First-principles data

According to r²SCAN, chernovite-(Y) (YAsO₄) has a formation energy of -2.62 eV/atom.
At the revTPSS level, CoCu₃Ga₆ in P3m1 shows a magnetic moment of 0.00 μB/atom.
According to r²SCAN, Va_C[0] in TaMo₃B₂C₂ in Amm2 has a change of the net moment by a vacancy of 0.00 μB.
According to r²SCAN, the (213) surface of NbNiAl in Amm2 has a surface energy of 2.40 J/m2.